Simulation summary

| Formula | Space group | Case | Theory | Result |
|---|---|---|---|---|
| ordered In₀.₂Ga₀.₈Sb(100) surface | I-4 | d_slab = 9.8 Å | r2SCAN | conduction band minimum below the vacuum level 3.99 eV |
| Nb2IrRh | P4/mmm | neutral H interstitial, 32-atom cell | r2SCAN | max. displacement of host atoms 0.064 Å |
| F₃GaH₃N | C2 | - | r2SCAN | lattice constant a 5.443 Å; lattice parameter b 9.701 Å; c-axis lattice parameter 5.444 Å |
| Ag₂I₄Zn | Pmn2₁ | - | evGW0@PBEsol | calculated largest E_g near the Fermi energy 3.503 eV; calculated energy of the lowest unoccupied state relative to the highest occupied state 3.503 eV |